2H-WSe₂, V(Se) center, net spin 0 μB at charge 0 and 1 μB at charge -1 by DD-r²SCAN (remark: from an extrapolated curve; such barriers missed their lab check, and real ones can be far lower) -> classical electron capture barrier at charge 0 from the configuration coordinate diagram 0.09 eV
short-circuited Pt(110)/HfO₂(100)/Pt(110) capacitor with a tetragonal (P42/nmc) film, 8 cation planes thick, clamped to the polar phase's lattice, pseudocubic indices, fourfold axis in the plane along the polar phase's long axis, fcc Pt strained to fit the film, abrupt single-domain model, planes counted from an interface, mean of both sides by r²SCAN+rVV10 (remark: not checked against measurements; the electrode is strained by up to 6.2%; the film didn't stay uniform, so its phase and any polarization are only the starting ones; an electrode reconstructed) -> layer-averaged cation Bader charge (cation layer 1) 2.54 e, layer-averaged cation Bader charge (cation layer 2) 2.65 e, layer-averaged cation Bader charge (cation layer 3) 2.65 e, layer-averaged cation Bader charge (cation layer 4) 2.65 e
short-circuited Ir/o-Hf₀.₅Zr₀.₅O₂/Ir heterostructure (polar Pca2_1 phase, all layers (111)-oriented), 6 cation planes thick, ordered alloy, fcc Ir strained to fit the film, abrupt single-domain model, polarization counted from cubic fluorite, with 1/2 N added for each outermost cation at its top interface, polarized toward the top interface by PBEsol on r²SCAN+rVV10 geometries (remark: the same calculation in HSE06 missed its lab check) -> Schottky barrier for electrons ΦBn (P away from the contact) 1.85 eV, electron Schottky barrier height with polarization pointing toward the interface 1.99 eV, hole barrier height for polarization directed away from the interface 2.18 eV, hole Schottky barrier height with polarization pointing toward the interface 2.04 eV
one helium atom introduced into the amorphous WN structure, in one cell, at the most stable site, with nearby atoms N 2.33, N 2.38, N 2.39, N 2.41, N 2.42, N 2.42, N 2.48, W 2.69, W 2.87, W 2.89, W 2.94, W 2.96, W 3.21, W 3.22 Å away by r²SCAN (remark: a learned potential made the glass) -> He Bader charge -0.05 e, rough estimate of the partial volume of helium 5.0 Å^3, maximum host-atom displacement (N atom) 1.13 Å
Si₃N₄ film on the Si(111) substrate, Si atom (bonded to 3 N at 1.76 to 1.87 Å and 1 Si at 2.50 Å; 2.1 Å from the defect's centre; 1.1 Å into the amorphous Si3N4 from the interface) at an N vacancy (charge -1; 1.2 Å into the amorphous Si3N4 from the interface) in a stack by PBEsol ΔSCF on HSE06 geometries (remark: atoms' shifts narrowly missed their lab check; one small model of the interface; the frozen core made Si's shifts 12% too large in test molecules; includes this model's interface dipole) -> ΔBE(Si 2p) vs. the interior mean of defect-free Si 0.57 eV, Si 2p ΔBE (initial-state part, ref. mean BE inside the Si without the defect) 0.26 eV, Si 2p final-state shift, referenced to the mean peak position in the interior of the pristine Si 0.31 eV
InCl₂(H₂O)-NHIn(OH)₂(H₂O) (InN cluster model) + HF + H₃O⁺ at TS1 of aqueous In-N bond cleavage, 3 further explicit waters, etchant at 1 mol/L, its parts already together, a path on which the metal first binds the new group; at this point: In-F forms by ωB97M-V/SMD//B3LYP-D4 -> In(central)–N(leaving) Wiberg index 0.49, q_IAO(central In) 1.31 e, IAO charge q(N) of the leaving atom -0.99 e, Wiberg index of the developing In···F bond 0.10
B hopping along the coincidence-site interface of Rh(111) with Si-terminated cubic 3C-SiC(111), matched at 4:3 surface cells, rotated by 30°, SiC strained by 0.7% and 0.7% by RPBE (remark: the same calculation in r2SCAN missed its lab check; an idealized interface) -> B interstitial migration barrier along [-101] 1.48 eV, B interstitial migration barrier along [1-21] 1.48 eV
vacuum-separated Hf₀.₅Zr₀.₅O₂ (011) slab containing 8 cation layers and constructed from the monoclinic structure (space group P21/c), Hf and Zr in alternate planes, with 1 × (O added as a peroxide) on each face per 38 Å² cell by HSE06 on r²SCAN+rVV10 geometries (remark: this method missed its lab check; the k-mesh can miss a band edge) -> ionisation potential from the bulk valence band maximum at the higher-vacuum-level face 8.36 eV, ionization energy (IE) from the bulk VBM to the lower of the two faces' vacuum levels 8.19 eV
amorphous Ga-Zn-O with Ga:Zn = 1:1, Zn atom (neighbours O at 1.97, 2.00 and 2.06 Å; H at 1.58 Å; nearest metal Zn at 2.78 Å; 1.58 Å from the defect) at an O vacancy holding one H (charge +1; as H on metal; the missing O was bonded to 1 Ga and 2 Zn; nearest metals Zn at 1.6 Å, Zn at 1.9 Å, Ga at 2.8 Å, Ga at 3.2 Å and Ga at 3.4 Å) by r²SCAN ΔSCF (remark: not checked against measurements; a learned potential made the glass; includes a lasting rearrangement of the glass; without the cell's charged background, about 0.2 eV higher per unit of positive charge) -> Zn 2p chemical shift in binding energy, referenced to the average of all Zn sites in the defect-free film 0.39 eV
Cl_O in amorphous In-Ga oxide (In:Ga = 2:1), at an O site originally bonded to Ga at 1.87 Å, Ga at 1.89 Å, In at 2.41 Å, In at 2.47 Å by DD-PBE0 (remark: a learned potential made the glass; not checked against measurements; one site in one model; includes a lasting rearrangement of the glass) -> Fermi level, counted upwards from the conduction band minimum, at which the ion takes two electrons and parts into a neutral O vacancy and a distant ion (charge +1) 0.49 eV
amorphous In-Zn-O with In:Zn = 2:1, In atom (bonded to 5 O; 2.67 Å from the defect) at an O vacancy (charge 0; the missing O was bonded to 3 In and 1 Zn; nearest metals In at 1.7 Å, In at 2.2 Å, Zn at 2.3 Å, In at 2.7 Å and Zn at 3.4 Å) by r²SCAN (remark: not checked against measurements; a learned potential made the glass; it may ionize in a larger cell; with the core hole its sign may differ) -> In 1s binding energy shift without final-state effects, relative to the In average in the defect-free film 0.20 eV, defect-induced initial-state shift in the In 1s binding energy of the same atom 0.05 eV
second reaction intermediate for cleavage of the Si–N bond in Si(NH₂)(OH)₂-NHSiH₃ (silicon nitride cluster model) by H₂PO₄⁻ in aqueous solution, 3 further explicit waters, etchant at 1 mol/L, associative path; at this point: adduct by ωB97M-V/SMD//B3LYP-D4 -> Si(central)–N(leaving) Wiberg index 0.43, q_IAO(central Si) 1.85 e, IAO charge q(N) of the leaving atom -0.95 e